When hexagonal hafnium nitride HfN (space group P6₃/mmc) (uniaxially strained by -1.5% along [0001]) is calculated with HISS (remark: doubtful), the mean Fermi speed is 8.757 10⁵ m/s.
When monoclinic magnesium tin zinc selenide Mg₂SnZnSe₄ (space group C2/m) is calculated with r2SCANh, the theoretical minimum vertical band gap is 2.029 eV.
When SbAs7O12 (space group P1) is calculated with rev-vdW-DF2, the theoretical electronic band gap is 2.67 eV.
When orthorhombic Mo₄Pt₄Ru₄TaW₃ (space group Immm) is calculated with r²SCAN, the electronic DOS in a window of about ±0.4 eV centered on the Fermi energy is 0.587 states/eV per atom.
When orthorhombic cadmium mercury selenide Cd₃HgSe₄ (space group Pmm2) is calculated with r²SCAN, the polycrystalline shear wave velocity is 1.562 km s⁻¹ and the Debye temperature ΘD from the average sound velocity is 170.4 K.
When rhombohedral magnesium cadmium zinc sulfide MgCdZn₂S₄ (space group R3m) ((0001) in-plane biaxial strain of -1.5%) is calculated with r²SCAN, the effective mass of electrons is 0.21 m_0.
When tetragonal Zr₂WAl intermetallic (space group P4/mmm) is calculated with optPBE-vdW, the Debye temperature ΘD from the average sound velocity is 314.9 K.
When Y2CoNi3Si4 (space group P-4m2) (+0.5% biaxial strain in the (100) plane) is calculated with GGA-PBEsol, the magnetic moment is 0.05 μB/atom.
We ran HSE on Ag3Mn3VS8 (space group R-3m) (+1.5% biaxial strain in the (0001) plane, other dimensions held) and found that its largest single-site spin moment (m_max) is 4.006 μ_B.
When Ba2EuSb2 (space group P-3m1) is calculated with PET-OMat-S (machine-learned potential), the heat of formation is -0.96 eV/atom.
When tetragonal AsBa₂N₄V (space group P4mm) is calculated with SevenNet-l3i5 (machine-learned potential), the heat of formation is -0.52 eV/atom.
We ran rev-vdW-DF2 on rhombohedral chromium manganese telluride CrMn₃Te₈ (space group R3̄m) and found that its heat of formation is -0.18 eV/atom.